DFT results

[DD-PBE0 on HSE06 geometries] ferroelectric orthorhombic hafnium oxide, W_Hf center, charge 0, spin 1, about C1 symmetry, nucleus: O with 1 W at 2.09 Å and 3 Hf at 2.13 to 2.25 Å, 2.09 Å from the atom with the most spin (remark: the electron may be partly the host's own): isotropic ¹⁷O HFCC = 0.91 MHz, uniaxial hyperfine constant b of the oxygen-17 nucleus (A∥ = a + 2b) = 2.56 MHz, C_Q(¹⁷O) = -2.65 MHz, N↑ − N↓ in the atom's Voronoi cell = 0.058 electrons
[PBEsol on HSE06 geometries] alpha-Al2O3 in R-3c, N on O's site next to Zr on Al's site, charge -1, spin 1/2, about C1 symmetry, nucleus: O with 3 Al at 1.79 to 1.99 Å and 1 Zr at 2.09 Å, 2.09 Å from the atom with the most spin: isotropic ¹⁷O HFCC = 2.87 MHz, uniaxial hyperfine constant b of the oxygen-17 nucleus (A∥ = a + 2b) = -5.38 MHz, C_Q(¹⁷O) = -2.39 MHz, N↑ − N↓ in the atom's Voronoi cell = 0.067 electrons
[PBEsol on HSE06 geometries] monoclinic zirconia, Pt_Zr center, charge +2, spin 1, about C1 symmetry, nucleus: O with 1 Pt at 1.98 Å and 3 Zr at 2.24 to 2.45 Å, 2.94 Å from the atom with the most spin (remark: a lower, rearranged state exists): isotropic ¹⁷O HFCC = -2.45 MHz, uniaxial hyperfine constant b of the oxygen-17 nucleus (A∥ = a + 2b) = -7.91 MHz, C_Q(¹⁷O) = -5.60 MHz, N↑ − N↓ in the atom's Voronoi cell = 0.129 electrons
[PBEsol on HSE06 geometries] rock-salt magnesium oxide, Al_Mg-Ti_Mg, charge +1, spin 1, about C2v symmetry, nucleus: O with 5 Mg at 2.08 to 2.12 Å and 1 Ti at 2.14 Å, 2.14 Å from the atom with the most spin, mean of 2 alike: isotropic ¹⁷O HFCC = -1.40 MHz, uniaxial hyperfine constant b of the oxygen-17 nucleus (A∥ = a + 2b) = -2.04 MHz, N↑ − N↓ in the atom's Voronoi cell = 0.038 electrons
[DD-PBE0 on HSE06 geometries] HZO (HfZrO4) in Pc, No. 7, La_Zr-Sr_Hf, polar orthorhombic phase, Hf and Zr in alternate (001) planes, charge 0, spin 1/2, about C1 symmetry, nucleus: O with 1 Zr at 2.03 Å, 1 Hf at 2.07 Å, 1 O at 2.26 Å and 1 La at 2.59 Å, 2.26 Å from the atom with the most spin (remark: the defect's images may have set the spin's place): isotropic ¹⁷O HFCC = -44.6 MHz, uniaxial hyperfine constant b of the oxygen-17 nucleus (A∥ = a + 2b) = -68.6 MHz, C_Q(¹⁷O) = -7.18 MHz, N↑ − N↓ in the atom's Voronoi cell = 0.429 electrons